DFT results

Task: estimate the MACE-MPA-0 (machine-learned potential) result for GeCO4 (space group F-43m).
Answer: formation energy from the elements -1.1 eV atom⁻¹

Q: What does MACE-MPA-0+D3(BJ) (machine-learned potential) give for S₃Se₅Sn₃Ti (space group No. 156)?
A: The formation energy from the elements is -0.6 eV atom⁻¹.

Task: estimate the PET-OMAD-S (machine-learned potential) result for TaVC2 (space group P4/mmm).
Answer: formation energy from the elements -0.6 eV atom⁻¹

Task: estimate the GGA-PBEsol result for ordered Cr₃Ga₀.₅Al₀.₅ (space group No. 200).
Answer: formation energy from the elements -0.1 eV atom⁻¹